Simulation summary

Formula & Space group & System & Functional & Result \\
\hline
pyrochlore Lu₂Ti₂O₇ & - & - & r²SCAN & dω/dP of the highest-frequency phonon 4.6 cm-1/GPa; mode Grüneisen parameter γ(ω_max) 1.21; lowest mode Grüneisen constant from 50 cm-1 upwards 0.02; incompressibility 211 GPa \\
sidorenkite (Na₃Mn(CO₃)(PO₄)) & - & - & r2SCAN+U and HSE06 & wavenumber of the most intense infrared band 1525 1/cm; integrated intensity of the strongest infrared absorption band 1146 km/mol; sum of IR intensities 6809 km/mol; ωLO,max 1581 1/cm \\
Zr₂TiSe₆ & No. 12 & - & r2SCAN and r2SCAN+rVV10 & ε∞ 13.7; refractive index (RI) 3.70; birefringence Δn 1.375; below-gap reflectance 0.330; electronic dipole polarizability 42.6 Å³ per formula unit; ωLO,max 282 1/cm \\
BaCa2Bi2 & P-3m1 & at 300 K & r2SCAN+rVV10 & median MFP of heat-carrying phonons 37 nm; median group speed of heat-conducting phonon modes 1.5 km s⁻¹; median relaxation time τ of the heat carriers 22 ps \\